HgMgNaSb [F4̄3m, no. 216] | r2SCAN | formation energy per atom -0.37 eV/atom
AuBaF₄ [I4/mcm, no. 140] | r2SCAN | formation energy per atom -2.61 eV/atom